Simulation summary

compound & case & method & remark & electrons lost by In at the lowest-barrier hop's transition state (Bader analysis) [e] & atoms-in-molecules (AIM) volume of In at the saddle of the easiest diffusion jump [Å^3] & on-site magnetic moment of indium at the saddle point of the lowest-activation-energy hop [μB] & nearest-neighbor distance of In at the saddle point of the lowest-barrier hop [Å] \\
\hline
an extra In atom in amorphous MoN & relaxed from the largest voids, mean over sites & DFT (r2SCAN) & a learned potential made the glass & 0.79 & 17.4 & 0 & 2.15 \\